DFT results

[DFT (r2SCAN)] Ag3GaS3 (space group P21/c, #14): electron mass 13° off the c-axis = 0.17 mₑ, electron mass parallel to the b-axis = 0.18 mₑ, m_n* at 13° to the bc-plane normal = 0.25 mₑ